DFT results

InAu<sub>3</sub>Sn<sub>3</sub> intermetallic in R-3, No. 148
functional: DFT-r2SCAN
lattice constant a: 8.091 Å
lattice constant c: 18.52 Å
density: 10.07 g/cm³
mean distance to the nearest neighbour: 2.783 Å
shortest distance between two atoms: 2.762 Å

Sr<sub>3</sub>AlO<sub>4</sub>F in I4/mcm, No. 140, cadmium substituting for aluminum, sublattice concentration 1/4
functional: r2SCAN+D4
calculated widest gap near the Fermi level: 3.865 eV
calculated gap between filled and empty levels: 0.253 eV

HfSn<sub>2</sub>S<sub>3</sub>Se<sub>3</sub>, 2D slab
functional: DFT-HSE06
remark: doubtful
electron affinity: 5.26 eV

MnNiF6 in R-3, (11-20) surface, 4.9 Å film
functional: HISS
ionization potential: 10.90 eV

Ti<sub>4</sub>Co<sub>16</sub>Cu<sub>3</sub>Ni intermetallic in P-43m, No. 215
functional: PET-OMat-S (machine-learned potential)
volume: 12.0 Å³ per atom

CeYAg<sub>4</sub>In<sub>2</sub> intermetallic in P4/mmm, No. 123
functional: MVS
density of states within about 0.4 eV of the Fermi level: 0.507 states/eV per atom
spin polarisation near the Fermi level: 29.27 %
largest spin moment on one atom: 1.037 μB

SiBi<sub>4</sub>Se<sub>7</sub> in P-3m1, No. 164, tellurium substituting for bismuth (site 1 of 2), sublattice concentration 1/12
functional: r2SCAN+rVV10
lattice constant a: 4.130 Å
lattice constant c: 22.59 Å
mean distance from the doped site to its 6 nearest neighbours: 3.038 Å
change in volume per atom: 1.370 %

Ba<sub>2</sub>PtPd<sub>3</sub>Ga<sub>4</sub> intermetallic in C222, No. 21, lithium substituting for gallium (site 2 of 3), sublattice concentration 1/12
functional: DFT-PBEsol
substitution energy: 0.42 eV

SrCa3Cu4 in P3m1
functional: HSE12
density of states within about 0.4 eV of the Fermi level: 0.473 states/eV per atom

strontium telluride SrTe<sub>2</sub> in I4/mcm, No. 140
functional: DFT-r2SCAN
lattice constant a: 7.066 Å
lattice constant c: 8.468 Å

FePd2Zn, (110) film, about 8 Å thick, with In for the outermost Zn
functional: DFT-PBEsol
remark: doubtful
density of states within about 0.2 eV of the Fermi level: 0.615 states/eV per atom
spin polarisation near the Fermi level: -54.69 %

magnesium lutetium boride MgLu<sub>2</sub>B<sub>6</sub> in P6/mmm, No. 191
functional: TM
energy of formation: -0.54 eV per atom

AgAu<sub>11</sub>Zn<sub>6</sub>Ga<sub>12</sub> intermetallic in P31m, No. 157
functional: r2SCAN+SOC
density of states within about 0.4 eV of the Fermi level: 0.339 states/eV per atom

potassium indium oxide KInO<sub>2</sub> in P6<sub>3</sub>/mmc, No. 194
functional: r2SCAN+D4
energy of formation: -1.85 eV per atom

Sc<sub>4</sub>AgCu<sub>2</sub>Ga intermetallic in R-3m, No. 166, (10-10) face, 4.0 Å thin film
functional: PET-MAD-S 1.6 (machine-learned potential)
surface energy: 1.47 J/m²

ramsdellite-type TiO<sub>2</sub>, sodium substituting for titanium, sublattice concentration 1/8
functional: DFT-r2SCAN
net spin moment of the cell: 3 μB
largest spin moment on one atom: 0.963 μB

Zr2Co2Au in P4/mbm, neutral Co-on-Zr antisite, 30-atom cell, from the pure elements
functional: AM05
remark: doubtful: it includes the strain energy of another functional's geometry
defect formation energy: 2.40 eV

Fe3Pd5 in P4/mmm, Cu substituting for Fe (site 1 of 2), 8.33% Cu
functional: DFT-PBEsol
lattice constant a: 2.701 Å
lattice constant c: 14.87 Å
mean distance from the doped site to its 12 nearest neighbours: 2.634 Å
change in volume per atom: -0.107 %

TiNb<sub>3</sub>C<sub>2</sub>P<sub>2</sub> in P3m1, No. 156
functional: DFT (LDA)
density of states within about 0.2 eV of the Fermi level: 0.275 states/eV per atom

Cd<sub>4</sub>HgSTe<sub>4</sub> in R3m, No. 160, (11-20) face, 6.8 Å thin film
functional: DFT-r2SCAN
ionization potential: 5.49 eV

magnesium lead selenide MgPbSe<sub>2</sub> in C2/m, No. 12
functional: HSE12
calculated smallest direct gap: 1.914 eV

Zr<sub>8</sub>OsRu intermetallic in P-1, No. 2
functional: DFT-r2SCAN
volume: 20.8 Å³ per atom

NbPd<sub>2</sub> intermetallic in Immm, No. 71, indium substituting for niobium, sublattice concentration 1/9
functional: DFT-r2SCAN
substitution energy: 0.46 eV

UNI in P4/nmm, sheet, 2 layers
functional: BEEF-vdW
largest spin moment on one atom: 2.004 μB

YSc2AlN4 in C2/m, neutral Sc vacancy, 32-atom cell
functional: rev-vdW-DF2
remark: doubtful: the moment doesn't fit the electron count, so bands are partly filled on this k-mesh
net spin moment of the cell: 1.643 μB
largest spin moment on one atom: 0.337 μB

CaMn<sub>2</sub>NAs in Cmcm, No. 63, neutral manganese-on-calcium antisite defect, 30-atom supercell, elemental reference states
functional: DFT-HSE06
remark: doubtful: it includes the strain energy of another functional's geometry
defect formation energy: 2.54 eV

TaWMo<sub>4</sub>Al<sub>2</sub> intermetallic in R-3m, No. 166, (11-20) face, 4.4 Å thin film
functional: DFT-HSE06
density of states within about 0.2 eV of the Fermi level: 0.481 states/eV per atom

Sr<sub>2</sub>CuZn<sub>7</sub> intermetallic in C222, No. 21, nickel substituting for zinc (site 4 of 5), sublattice concentration 1/21
functional: r2SCAN+rVV10
remark: doubtful: it includes the strain energy of another functional's geometry
substitution energy: 0.35 eV

YNbAsO in P4/nmm, (100) surface, 7.9 Å film
functional: DFT-PBEsol
work function: 3.76 eV

K2Li2TiS4 in P1
functional: mBEEF
onset of strong absorption (10 per μm): 2.838 eV
reflectance at 589 nm: 15.98 %
refractive index at 589 nm: 2.320
extinction coefficient at 589 nm: 0.151
refractive index at 193 nm: 1.917
extinction coefficient at 193 nm: 0.928

Ca<sub>2</sub>Zn<sub>3</sub> intermetallic in Immm, No. 71, (100) face, 4.4 Å thin film
functional: HSEsol
work function: 2.83 eV

vanadium hafnium tantalum oxide VHfTaO<sub>6</sub> in P4<sub>2</sub>nm, No. 102
functional: DFT-r2SCAN
volume: 11.6 Å³ per atom